Simulation summary

When AgHfO(PO4) in C2/c, no. 15 is calculated with r²SCAN, the nearest-neighbour P–O distance is 1.54 Å, the nearest-neighbour Hf–O distance is 2.01 Å and the nearest-neighbour Ag–O distance is 2.20 Å.

When C12H10CuN4O11 in P-1, no. 2 is calculated with r2SCAN+rVV10, the nearest-neighbour O–H distance is 0.98 Å, the nearest-neighbour C–H distance is 1.08 Å, the nearest-neighbour C–O distance is 1.22 Å, the nearest-neighbour O–N distance is 1.23 Å, the nearest-neighbour C–N distance is 1.33 Å and the minimum C–C interatomic distance is 1.39 Å.

We ran r²SCAN on the Co-Rh-Al compound CoRhAl2 in P4/mmm, no. 123 and found that its nearest-neighbour Co–Al distance is 2.53 Å and its nearest-neighbour Rh–Al distance is 2.53 Å.

We ran r²SCAN on EuAu5 in P6/mmm and found that its minimum Au–Au interatomic distance is 2.80 Å and its nearest-neighbour Eu–Au distance is 3.23 Å.

We ran r²SCAN on francium scandium sulfide (FrSc5S8) in C2/m, no. 12 and found that its nearest-neighbour Sc–S distance is 2.49 Å and its nearest-neighbour Fr–S distance is 3.63 Å.

We ran r²SCAN on the Pd-Pt-Al compound Pd8Pt2Al in C2/m, no. 12 and found that its nearest-neighbour Pd–Al distance is 2.68 Å, its minimum Pd–Pd interatomic distance is 2.68 Å and its minimum Pt–Pt interatomic distance is 2.75 Å.

When thallium zirconium tungsten oxide (Tl2ZrW3O12) in R-3m, no. 166 is calculated with r²SCAN, the nearest-neighbour W–O distance is 1.89 Å, the nearest-neighbour Zr–O distance is 2.09 Å and the nearest-neighbour Tl–O distance is 2.86 Å.

We ran r²SCAN on YGaAl2 in P4/mmm and found that its minimum Al–Al interatomic distance is 2.99 Å and its nearest-neighbour Y–Ga distance is 2.99 Å.

We ran r²SCAN on the Sc-Ni-Ga compound ScNi2Ga3 in P6/mmm, no. 191 and found that its nearest-neighbour Ni–Ga distance is 2.45 Å and its nearest-neighbour Sc–Ni distance is 2.92 Å.

When C10H9Cl2NO3 in P-1, no. 2 is calculated with r2SCAN+rVV10, the nearest-neighbour H–O distance is 1.01 Å, the nearest-neighbour H–N distance is 1.02 Å, the nearest-neighbour C–H distance is 1.08 Å, the nearest-neighbour C–O distance is 1.23 Å, the minimum C–C interatomic distance is 1.38 Å and the nearest-neighbour C–Cl distance is 1.74 Å.

We ran r²SCAN on the Ca-Mg-Ag-Al compound Ca2MgAg3Al4 in P-4m2, no. 115 and found that its nearest-neighbour Ag–Al distance is 2.56 Å, its nearest-neighbour Mg–Al distance is 2.76 Å and its nearest-neighbour Ca–Ag distance is 3.24 Å.

When lanthanum tin phosphide (La5Sn2P2) in Cmce, no. 64 is calculated with r2SCAN+rVV10, the minimum Sn–Sn interatomic distance is 2.95 Å and the nearest-neighbour La–P distance is 3.04 Å.

We ran r2SCAN+rVV10 on V(SO4)F3 in Pbcn, no. 60 and found that its nearest-neighbour S–O distance is 1.42 Å and its nearest-neighbour V–F distance is 1.73 Å.

We ran r²SCAN on the Ti-Pt-Cu compound Ti2PtCu in P4/mmm, no. 123 and found that its nearest-neighbour Ti–Cu distance is 2.74 Å and its nearest-neighbour Ti–Pt distance is 2.74 Å.

We ran r²SCAN on the Sc-Co-In compound Sc5CoIn4 in P4/mmm, no. 123 and found that its nearest-neighbour Sc–Co distance is 2.74 Å and its nearest-neighbour Sc–In distance is 3.10 Å.

When scandium copper phosphide (ScCuP2) in P4/nmm, no. 129 is calculated with r²SCAN, the nearest-neighbour Cu–P distance is 2.38 Å, the minimum P–P interatomic distance is 2.53 Å and the nearest-neighbour Sc–P distance is 2.72 Å.

When Y2MnCo in Amm2 is calculated with r²SCAN, the nearest-neighbour Mn–Co distance is 2.41 Å and the nearest-neighbour Y–Co distance is 2.90 Å.

When K5IrO6 in C2/m is calculated with r²SCAN, the nearest-neighbour Ir–O distance is 1.90 Å and the nearest-neighbour K–O distance is 2.59 Å.

We ran r²SCAN on Pt3In2Si in Cmcm and found that its nearest-neighbour Pt–Si distance is 2.44 Å and its nearest-neighbour Pt–In distance is 2.78 Å.

When Y2Ge5 in Pmmn is calculated with r²SCAN, the minimum Ge–Ge interatomic distance is 2.47 Å and the nearest-neighbour Y–Ge distance is 2.96 Å.

We ran r²SCAN on Pd3RhO6 in Cmmm and found that its nearest-neighbour Pd–O distance is 1.96 Å and its nearest-neighbour Rh–O distance is 2.05 Å.

We ran r2SCAN+U on sodium neptunium chloride (NaNpCl5) in C2/c, no. 15 and found that its nearest-neighbour Np–Cl distance is 2.56 Å and its nearest-neighbour Na–Cl distance is 2.78 Å.

When BaSn2Te4 in I422 is calculated with r2SCAN+rVV10, the nearest-neighbour Sn–Te distance is 2.92 Å and the nearest-neighbour Ba–Te distance is 3.59 Å.

When lanthanum platinum gold antimonide (La2Pt3AuSb4) in P-4m2, no. 115 is calculated with r²SCAN, the nearest-neighbour Pt–Sb distance is 2.60 Å, the nearest-neighbour Au–Sb distance is 2.74 Å and the nearest-neighbour La–Pt distance is 3.44 Å.